cobalt monosilicide (CoSi) (P2₁3, #198), interstitial nitrogen diffusion; PBEsol on rescaled r²SCAN geometries (remark: not checked against measurements); migration energy for three-dimensional diffusion excluding zero-point energy 0.86 eV; ZPE-corrected 3D migration barrier (ZPE from r2SCAN) 0.81 eV